Computed values

r²SCAN predicts that RuAl (CsCl prototype), Σ3 (111)[1-10] symmetric tilt grain boundary, Sn on Ru site (most favorable segregation site, 1 solute per 0.62 nm²) has a nearest Ru neighbour distance from the Sn solute of 2.49 Å, a nearest Al neighbour distance from the Sn solute of 2.67 Å, a QTAIM charge of the Sn solute of -0.46 e and a Voronoi polyhedral volume of the Sn solute atom of 15.3 Å³.